Calculated properties

Compound & Symmetry & System & Theory & Result \\
\hline
GaAs & F-43m & ordered alloy with Sc on 1 of 8 Ga sites, neutral Ga7ScAs8 cell of symmetry F-43m, in tension along [111], other stresses relaxed & r²SCAN & transverse strain (perpendicular to the load and to [1-10], at 1% tensile strain) -0.2 %; transverse strain (perpendicular to the load and to [1-10], at 2.5% tensile strain) -0.6 %; transverse strain (perpendicular to the load and to [1-10], at 5% tensile strain) -1.1 %; transverse strain (perpendicular to the load and to [1-10], at 7.5% tensile strain) -1.5 %; transverse strain (perpendicular to the load and to [1-10], at 10% tensile strain) -1.8 %; transverse strain (perpendicular to the load and to [1-10], at 12.5% tensile strain) -2.1 % \\
Si & Fd-3m & in tension along [211], other stresses relaxed & r²SCAN & transverse strain (along [01-1], at 15% tensile strain) -2.3 %; transverse strain (along [01-1], at 17.5% tensile strain) -2.5 %; transverse strain (along [01-1], at 20% tensile strain) -2.7 %; transverse strain (along [01-1], at 22.5% tensile strain) -3.0 %; transverse strain (along [01-1], at 25% tensile strain) -3.5 % \\